DFT results

Q: What does r²SCAN give for Mg₄ZnGa₂ (space group Cmcm)?
A: The volume is 19.6 Å³ per atom.